{"formula": "(100) MgNiF4 surface", "sg": "Cmmm", "case": "film thickness 6.6 Å", "xc": "DFT (PBE)", "magnetic moment per atom [μB per atom]": 0.33}
{"formula": "(111) L12 VPt3 surface", "case": "film thickness 9.1 Å", "xc": "DFT (PBE)", "magnetic moment per atom [μB per atom]": 0.22}